{"formula": "Si3GeC6", "sg": "#8", "case": "+1.2% axial strain in the [100] direction", "xc": "PBEsol", "median photon energy hν for optical transitions [eV]": 6.675, "elastic strain energy [meV per atom]": 2.335, "σ (uniaxial, tension positive) [GPa]": 6.378}
{"formula": "Ag2GaAsSe4", "sg": "I-4", "xc": "LAK", "median photon energy hν for optical transitions [eV]": 3.540}
{"formula": "Se", "sg": "#63", "xc": "rev-vdW-DF2", "median photon energy hν for optical transitions [eV]": 2.319}
{"formula": "Ga2HfO5", "sg": "#63", "xc": "r²SCAN", "median photon energy hν for optical transitions [eV]": 10.12}